| Compound | Space group | System | Functional | Result |
|---|---|---|---|---|
| MgZnGa | C2/m, no. 12 | (001) slab, film 14.8 angstroms in thickness | DFT-r2SCAN | surface formation energy 0.71 J/m² |
| AgZn2GaS2Se2 | Cm, no. 8 | - | SevenNet-0 (machine-learned potential) | formation energy from the elements -0.58 eV atom⁻¹ |